DFT results

Compound, Symmetry, Case, Theory, Result
SnZrO4, Pmmm, temperature: 300, Boltzmann equation in r2SCAN, "mean κ_lat at room temperature obtained by solving the phonon Boltzmann equation with r2SCAN force constants 23.69 W m-1 K-1; minimum over directions of the r2SCAN lattice thermal conductivity (LTC) at room temperature 19.8 W m-1 K-1; κL,max/κL,min at room temperature (r2SCAN, BTE) 1.55; r2SCAN BTE mode-averaged phonon linewidth normalized by frequency at room temperature 1.34 %; coherence fraction κC/(κP + κC) at room temperature from r2SCAN BTE calculations 2.04 %"
delafossite LaCuO2, R-3m, temperature: 300, Boltzmann equation in r2SCAN, "mean κ_lat at room temperature obtained by solving the phonon Boltzmann equation with r2SCAN force constants 14.98 W m-1 K-1; lattice thermal conductivity along the least conductive direction at room temperature (BTE, r2SCAN) 12.34 W m-1 K-1; κL,max/κL,min at room temperature (r2SCAN, BTE) 1.64; r2SCAN BTE mode-averaged phonon linewidth normalized by frequency at room temperature 2.58 %; coherence fraction κC/(κP + κC) at room temperature from r2SCAN BTE calculations 0.99 %"
Al2BeGeN4, Pmn21, "temperature: 300, grain: 20", Boltzmann equation in r2SCAN, "mean κ_lat at room temperature obtained by solving the phonon Boltzmann equation with r2SCAN force constants 77.40 W m-1 K-1; lattice thermal conductivity along the least conductive direction at room temperature (BTE, r2SCAN) 74.84 W m-1 K-1; κL,max/κL,min at room temperature (r2SCAN, BTE) 1.05; r2SCAN BTE mode-averaged phonon linewidth normalized by frequency at room temperature 0.27 %; coherence fraction κC/(κP + κC) at room temperature from r2SCAN BTE calculations 0.24 %; isotropically averaged lattice contribution to the thermal conductivity for a crystallite size of 20 nm at room temperature (DFT, r2SCAN) 11.0 W m-1 K-1"
BiRhTe, P213, temperature: 300, Boltzmann equation in r2SCAN, "mean κ_lat at room temperature obtained by solving the phonon Boltzmann equation with r2SCAN force constants 9.63 W m-1 K-1; lattice thermal conductivity along the least conductive direction at room temperature (BTE, r2SCAN) 9.63 W m-1 K-1; κL,max/κL,min at room temperature (r2SCAN, BTE) 1.00; r2SCAN BTE mode-averaged phonon linewidth normalized by frequency at room temperature 0.40 %; coherence fraction κC/(κP + κC) at room temperature from r2SCAN BTE calculations 0.81 %"